{"formula": "bixbyite In₂O₃", "sg": "Ia-3, no. 206", "case": "Mg_{In}-Sn_{In} complex, charge +1, spin 1/2, on the In site with 6 O at a mean 2.18 Å and the In site with 6 O at a mean 2.19 Å, about C1 symmetry, nucleus: Mg with 6 O at 2.09 to 2.24 Å, part of the defect, 2.09 Å from the atom with the most spin", "xc": "DD-PBE0 on HSE06 geometries", "remark": "the isotropic part lacks core polarization", "isotropic hyperfine constant a(²⁵Mg) [MHz]": 3.91, "anisotropic ²⁵Mg hyperfine coupling constant b (A∥ = a + 2b) [MHz]": -0.24}
{"formula": "cubic diamond (C)", "case": "Mg_{C}-N_{C} complex, charge 0, spin 1/2, about Cs symmetry, nucleus: Mg with 1 N at 1.80 Å and 11 C at 1.84 to 2.57 Å, part of the defect, 1.87 Å from the atom with the most spin", "xc": "PBEsol on HSE06 geometries", "remark": "not a gapped ground state in this method; the isotropic part lacks core polarization", "isotropic hyperfine constant a(²⁵Mg) [MHz]": 4.40, "anisotropic ²⁵Mg hyperfine coupling constant b (A∥ = a + 2b) [MHz]": -5.48}
{"formula": "periclase (MgO)", "case": "N_{O}-Na_{Mg} complex, charge +3, spin 1/2, about C1 symmetry, nucleus: Mg with 5 O at 1.87 to 2.47 Å and 1 N at 1.96 Å, 1.96 Å from the atom with the most spin", "xc": "r²SCAN on HSE06 geometries", "remark": "the isotropic part lacks core polarization", "isotropic hyperfine constant a(²⁵Mg) [MHz]": -6.61, "anisotropic ²⁵Mg hyperfine coupling constant b (A∥ = a + 2b) [MHz]": -1.52}
{"formula": "4H-SiC", "case": "Mg_{Si}-S_{C} complex, 4H polytype, charge +1, spin 1/2, on the quasi-cubic site of C and the quasi-cubic site of Si, about C1 symmetry, nucleus: Mg with 4 C at 2.02 to 2.57 Å and 1 S at 2.36 Å, part of the defect, 2.1 Å from the atom with the most spin", "xc": "r²SCAN on HSE06 geometries", "remark": "rough, as it's sensitive to the k-mesh; the isotropic part lacks core polarization", "isotropic hyperfine constant a(²⁵Mg) [MHz]": 4.49, "anisotropic ²⁵Mg hyperfine coupling constant b (A∥ = a + 2b) [MHz]": -3.54}
{"formula": "α-Al₂O₃", "sg": "R-3c, no. 167", "case": "C_{Al}-Mg_{Al} complex, charge +2, spin 1, about C1 symmetry, nucleus: Mg with 6 O at 1.94 to 2.25 Å, part of the defect, 1.97 Å from the atom with the most spin", "xc": "PBEsol on HSE06 geometries", "remark": "the isotropic part lacks core polarization", "isotropic hyperfine constant a(²⁵Mg) [MHz]": 1.13, "anisotropic ²⁵Mg hyperfine coupling constant b (A∥ = a + 2b) [MHz]": -0.14}
{"formula": "beta-Ga₂O₃", "sg": "C2/m, no. 12", "case": "Be_{Ga}-Mg_{Ga} complex, charge -1, spin 1/2, on the Ga site with 4 O at a mean 1.84 Å and the Ga site with 6 O at a mean 2.00 Å, about C1 symmetry, nucleus: Mg with 6 O at 2.00 to 2.17 Å, part of the defect, 2.17 Å from the atom with the most spin", "xc": "DD-PBE0 on HSE06 geometries", "remark": "the isotropic part lacks core polarization", "isotropic hyperfine constant a(²⁵Mg) [MHz]": 1.65, "anisotropic ²⁵Mg hyperfine coupling constant b (A∥ = a + 2b) [MHz]": -0.24}
{"formula": "wurtzite AlN", "sg": "P63mc", "case": "Mg on Al's site next to Mg on Al's site, charge 0, spin 1, about Cs symmetry, nucleus: Mg with 4 N at 1.99 to 2.19 Å, part of the defect, 2.19 Å from the atom with the most spin", "xc": "PBEsol on HSE06 geometries", "remark": "the isotropic part lacks core polarization", "isotropic hyperfine constant a(²⁵Mg) [MHz]": 2.15, "anisotropic ²⁵Mg hyperfine coupling constant b (A∥ = a + 2b) [MHz]": -0.61}
{"formula": "InGaZnO4", "sg": "P2/m", "case": "Mg on Zn's site next to W on In's site, Ga and Zn ordered in rows, charge +2, spin 1/2, on the In site with 6 O at a mean 2.19 Å, about C1 symmetry, nucleus: Mg with 5 O at 1.95 to 2.18 Å, part of the defect, 3.6 Å from the atom with the most spin", "xc": "PBEsol on HSE06 geometries", "remark": "sensitive to the k-mesh; the isotropic part lacks core polarization", "isotropic hyperfine constant a(²⁵Mg) [MHz]": -0.06, "anisotropic ²⁵Mg hyperfine coupling constant b (A∥ = a + 2b) [MHz]": -0.09}